## reaction Ru(cymene)(chd)* + O* → Ru(cyclo[CH2CHCHCHCHCH])(cymene)* + OH* on Ru(10-11), chd: 1,3-cyclohexadiene, cymene: p-cymene
harmonic transition-state theory on rev-vdW-DF2 results
remark: this method missed its lab check on barriers
200 °C forward rate constant per site at unit coverages, log10(k/s⁻¹): -5.1
300 °C forward rate constant per site at unit coverages, log10(k/s⁻¹): -1.9
400 °C forward rate constant per site at unit coverages, log10(k/s⁻¹): 0.3
log10 k_b (s⁻¹ per site, unit coverages) at 300 °C: -28.1

## H-transfer step from adsorbed AlH2Cl to the Mo(110) surface, AlH2Cl* → AlHCl* + H*
harmonic transition-state theory on rev-vdW-DF2 results
remark: this method missed its lab check on barriers
log₁₀ of the forward rate constant k_f (s⁻¹) at 200 °C: 12.6
log₁₀ of the forward rate constant k_f (s⁻¹) at 300 °C: 12.7
log₁₀ of the forward rate constant k_f (s⁻¹) at 400 °C: 12.7
log10 k_b (s⁻¹ per site, unit coverages) at 300 °C: 10.0
log10 of the reactive sticking coefficient at 300 °C: 0.0

## hydrogen-free a-SiOC containing 9 at.% carbon (Si42C10O64 cell), one NH3 molecule, lowest-energy site in one cell, centered 2.31 Å from the nearest atom of the pristine glass, shortest contact N–Si 2.00 Å
rev-vdW-DF2 on r²SCAN+rVV10 geometries results
remark: not checked against measurements; the glass is a bond-switching model; for the intact gas, which may also react with the glass
dissolution energy (referenced to the free gas, negative if favorable): -1.07 eV

## borophosphosilicate glass with three B and two P to 14 Si (modelled as Si28B6P4O75), reaction P-O + HF → P-F + H-O of one molecule with one P-O bond, at one 1.57 Å bond picked for a low transition state and for a low product, with the attacked P bonded to 4 O, and the leaving O to 1 P and 1 Si at an angle of 151° to the bond
r²SCAN+rVV10 results
remark: this method missed its lab check on reaction energies; the glass is a bond-switching model
overall reaction energy from the free gas molecule and guest-free glass to the product (negative if downhill): -0.76 eV

## amorphous InGaZnO4 (cooled at 3 K/ps), O atom (neighbours Ga at 1.85 Å (which has 5 O), Zn at 2.07 Å (5 O), In at 2.12 Å (6 O); H at 2.16 Å; 2.16 Å from the defect) at interstitial H (charge 0; as H on metal; nearest metals Zn at 1.8 Å, Ga at 2.2 Å, Zn at 2.4 Å, Zn at 2.6 Å and Ga at 2.7 Å)
HSE06 on r²SCAN geometries results
remark: a learned potential made the glass; this form is never the stable one in HSE06
one-third of the trace of the ¹⁷O hyperfine tensor: -31.2 MHz
¹⁷O hyperfine principal value (smallest in magnitude): -4.7 MHz
intermediate-magnitude ¹⁷O A-tensor principal component: -5.3 MHz
¹⁷O hyperfine coupling A_zz (largest-magnitude principal value): -83.7 MHz

## gas-phase reaction InMe(OMe)2 → InMe(OMe) + OMe
r²SCAN-D4//PBE0-D3(BJ) results
remark: not checked against measurements
ΔH_diss(298 K) of the bond: 272.5 kJ mol⁻¹

## Ti(OMe)4 adsorbed on amorphous Al2O3 with 7.2 OH per nm², molecular adsorption, coverage 0.90 nm⁻²
r²SCAN+rVV10 results
remark: not checked against measurements; one small patch, and a learned potential made the glass; counts from the monomer, though the vapour can be largely dimers; the surface is metastable, as it has a lower form
energy of adsorption, negative when adsorption is favorable: -1.99 eV

## ZnF2(110), ligand transfer F* + Si(CH3)4 → CH3* + SiF(CH3)3, which hands CH3 to a top Zn atom (originally bonded to 5 F), 1.65 nm² cell
ωB97M-V//r²SCAN+rVV10 results
remark: not checked against measurements
binding energy of the reactant on the surface before reaction (negative if bound): -0.91 eV
energy of reaction between the separated reactants and the separated products: 0.59 eV
energy of reaction from the isolated reactants to the adsorbed products, without desorption: -0.49 eV
ΔE_des of the gaseous product: 1.09 eV